{"formula": "tetragonal Zr₂NbSe", "sg": "#129", "xc": "DFT (r2SCAN)", "shear modulus [GPa]": 39, "Young's modulus [GPa]": 97}
{"formula": "Co3Te8", "sg": "R-3", "xc": "r²SCAN+rVV10", "shear modulus [GPa]": 48, "Young's modulus [GPa]": 115}
{"formula": "LaNbO4", "sg": "P21", "xc": "DFT (r2SCAN)", "shear modulus [GPa]": 61, "Young's modulus [GPa]": 159}
{"formula": "trigonal MoB₂S₄", "sg": "#164", "xc": "r²SCAN+rVV10", "shear modulus [GPa]": 41, "Young's modulus [GPa]": 100}
{"formula": "orthorhombic Ir₂Te₅", "sg": "#58", "xc": "r²SCAN+rVV10", "shear modulus [GPa]": 43, "Young's modulus [GPa]": 111}
{"formula": "cubic Sr₂CuBi", "sg": "#225", "xc": "r²SCAN+rVV10", "shear modulus [GPa]": 22, "Young's modulus [GPa]": 54}
{"formula": "orthorhombic BiVO₄", "sg": "#30", "xc": "DFT (r2SCAN)", "shear modulus [GPa]": 25, "Young's modulus [GPa]": 66}
{"formula": "monoclinic Zr₆BeAl₃C₈", "sg": "#6", "xc": "r²SCAN+rVV10", "shear modulus [GPa]": 163, "Young's modulus [GPa]": 390}
{"formula": "tetragonal CdMn₄S₅", "sg": "#87", "xc": "DFT (r2SCAN)", "shear modulus [GPa]": 44, "Young's modulus [GPa]": 113}
{"formula": "monoclinic CsK₃ZnO₃", "sg": "#9", "xc": "DFT (r2SCAN)", "shear modulus [GPa]": 9.7, "Young's modulus [GPa]": 26.4}
{"formula": "rhombohedral Ag₂Au₃In", "sg": "#155", "xc": "DFT (r2SCAN)", "shear modulus [GPa]": 22, "Young's modulus [GPa]": 62}
{"formula": "tetragonal TiTa₂O₆", "sg": "#136", "xc": "r²SCAN+U", "shear modulus [GPa]": 89, "Young's modulus [GPa]": 233}